{"compound": "CSe2 (carbon diselenide)", "space_group": "P4_2/mnm, #136", "system": "at 0.5 GPa, starting from the P42/mnm structure", "method": "r²SCAN+D3(BJ)", "relative enthalpy ΔH vs. the Cmce polymorph [meV atom⁻¹]": 25.06}